Task: estimate the RPBE//r2SCAN+rVV10 result for the reaction SiH4(g) + Cl* → H* + SiH3Cl(g) (exchange with a surface group; the two bonds swap partners) at a surface Si atom on Cl-terminated Si(001)-(2×1) under −1.5% in-plane strain (2.29 nm² surface cell) (remark: not checked against measurements).
Answer: reactant adsorption energy (negative if bound) 0.06 eV, reaction energy after desorption of the gaseous product, relative to the separated reactants -0.22 eV and energy change from separated reactants to products still adsorbed on the surface 0.94 eV

Q: What does RPBE//r2SCAN+rVV10 give for the etch step (*O)3GeF + HCl(g) → (*O)2GeClF + *OH (HCl breaking the Ge-O back bond; Ge in place of the reacting Si atom) on hydroxylated α-cristobalite SiO2(101) (4.9 OH/nm², single silanols) (1.63 nm² surface cell) (remark: not checked against measurements)?
A: The E_ads of the reactant (negative if bound) is 0.06 eV, the reaction energy ΔEr (product relative to isolated reactants) is 0.42 eV and the relative energy of the product at the best site found (separated reactants as zero) is 0.09 eV.

Q: What does HSE06-D3(BJ)//r2SCAN+rVV10 give for the reaction SiCl4(g) → SiCl3* + Cl* (dissociative adsorption; SiCl3 goes to the Ge atom and Cl to the Si atom) at neighbouring atoms of two dimers in one row (bare Si and bare Ge) on otherwise H-covered Si(001)-2×1 (2.36 nm² cell) (remark: not checked against measurements)?
A: The reactant adsorption energy (negative if bound) is -0.49 eV and the ΔE_rxn from the separated reactants to the product is -2.73 eV.